| formula | space group | case | method | remark | result |
|---|---|---|---|---|---|
| MgNiPdO4 | #74 | for T = 600 K | r2SCAN+U | - | grain-interior phonon thermal conductivity parallel to a at 100 nm grain size 7.3 W/mK; intragrain lattice thermal conductivity along b for a grain size of 100 nm 10 W/mK; c-axis lattice thermal conductivity of a single 100 nm grain 6.6 W/mK |
| SbS2 | #12 | - | r2SCAN+SOC | The undoped crystal's own electrons and holes change the coefficient by 10 μV/K or more up to 10¹⁹ per cm³ at 900 K, and the second set's often at heavier doping and lower temperature too. Those values hang on the gap, and on giving electrons and holes the same relaxation time. r2SCAN usually makes a gap too narrow. HSE06 gives these bands a gap of 1.34 eV | intrinsic conductivity per unit relaxation time (σ/τ) at T = 600 K 0.0014 ×10¹⁸ per Ω m s; intrinsic conductivity per unit relaxation time (σ/τ) at T = 900 K 0.058 ×10¹⁸ per Ω m s |